Computed values

RuCoCu2 (P4/mmm), Pt substituting for Co, 1 in 9 by PET-OMat-S (machine-learned potential) => ΔE_sub -0.66 eV
Hf3Ge2 (P4/mbm), substitutional ruthenium on the germanium site, 1 in 12 by r²SCAN => ΔE_sub 1.47 eV
Cu3SbS4 (P-43m), Mg substituting for Cu, 1 in 12 by PBEsol => ΔE_sub -1.72 eV
ZrSe2 (Pca21), Cl substituting for Se (4-fold site), 1 in 16 by PBEsol (remark: doubtful) => ΔE_sub 0.01 eV